Calculated properties

With GGA-PBEsol, we obtain for CoNi3Cu3 (space group No. 107) (remark: doubtful) a mean density of states in a window of roughly ±0.2 eV centred on E_F of 1.125 states/eV per atom.

With HLE17, we obtain for Mn4Al3 (space group No. 139) a mean density of states in a window of roughly ±0.2 eV centred on E_F of 0.890 states/eV per atom.